With r²SCAN, we obtain for Ce2PH2Cl (P-3m1) a formation energy of -1.5 eV per atom.
With r²SCAN, we obtain for HfZrTa2Si2 (I4mm) an interband ε2 (0.5 eV) of 40, an interband ε2 (0.75 eV) of 30, an interband ε2 (1 eV) of 31, an interband ε2 (1.25 eV) of 29, an interband ε2 (1.5 eV) of 27 and an interband ε2 (2 eV) of 21.
With HSE06, we obtain for Na5MoO5 (C2/m, No. 12) a sizes of the largest moments within atomic spheres (Mo) of 0.50 μB.
With r²SCAN, we obtain for YScIr (C2/m, No. 12) a states at Fermi level with spin-orbit coupling of 0.88 per eV per atom and a cohesive energy with spin-orbit coupling of 5.59 eV/atom.
With r²SCAN, we obtain for Ca2HfTiN4 (P2/m) a field gradient Vzz (Hf) of 7.41 ×10²¹ V/m², a field gradient's asymmetry (Hf) of 0.01, a quadrupole coupling size (Hf) of 604 MHz, a highest NQR line (Hf) of 129 MHz, a field gradient Vzz (Ti) of 0.95 ×10²¹ V/m² and a field gradient's asymmetry (Ti) of 0.91.
With r²SCAN, we obtain for Mg2Rh4InGe (P4/mmm, No. 123) a plasma frequency of 4.39 eV, a rms Fermi velocity of 7.11 ×10⁵ m/s, a resistivity times mean free path of 21.9 ×10⁻¹⁶ Ω m², a lowest plasma frequency of 4.13 eV, a highest plasma frequency of 4.52 eV and a resistivity times mean free path along best axis of 20.7 ×10⁻¹⁶ Ω m².
With r²SCAN, we obtain for YAu8Zn2 (C2/m, No. 12) an interband ε2 (3 eV) of 8.5 and an interband ε2 (5 eV) of 5.7.
With r²SCAN, we obtain for Ca2NiRh3Si4 (P-4m2, No. 115) an electrons per atom (filled shells, Ni 3d) of 8.9, a band centre from the Fermi level (filled shells, Ni 3d) of -2.39 eV, an electrons per atom (filled shells, Rh 4d) of 8.5, a band centre from the Fermi level (filled shells, Rh 4d) of -3.33 eV, an electrons per atom (filled shells, Si 3p) of 3.0 and a band centre from the Fermi level (filled shells, Si 3p) of -3.74 eV.
Calculations on α-strontium metatantalate with r²SCAN yield a shear modulus of 81.9 GPa, a Young's modulus of 205 GPa, a Poisson ratio of 0.25, a density of 7.64 g/cm³, a hydrostatic bulk modulus of 137 GPa and a universal anisotropy index of 0.44.
Calculations on ZrSb(PO4)3 (R3c, No. 161) with r²SCAN yield a nearest neighbours (P–O) of 1.50 Å, a nearest neighbours (Sb–O) of 1.95 Å and a nearest neighbours (Zr–O) of 2.05 Å.
Calculations on Mg6Pd3Ga (Cmc21, No. 36) with r²SCAN yield a states at the Fermi level per eV per atom of its element (Pd 4d) of 0.11, a states at the Fermi level per eV per atom of its element (Ga 4s) of 0.056 and a states at the Fermi level per eV per atom of its element (Ga 4p) of 0.57.
With r²SCAN, we obtain for Hf2Fe3Zn (P63/mmc) a volume of 15 Å³ per atom.
Calculations on Na3ThTi2Te6 (C2/m, No. 12) with r²SCAN+rVV10 yield a magnetic moment of 0.2 μB per atom.
Calculations on MnRuRh6 (P4/mmm, No. 123) with r²SCAN+SOC yield a magnetic anisotropy constant of 0.61 MJ/m³ and a magnetic anisotropy energy of 0.42 meV per magnetic atom.
Calculations on TiPd2Al3 (P4/mmm) with r²SCAN yield a shear modulus of 64.9 GPa, a Young's modulus of 170 GPa, a Poisson ratio of 0.31, a density of 6.36 g/cm³, a hydrostatic bulk modulus of 149 GPa and a universal anisotropy index of 1.7.
With r²SCAN, we obtain for K2Th(BO3)2 (R-3m) an electron mass (in the ab plane) of 0.58 m_e and an electron mass (along c) of 0.50 m_e.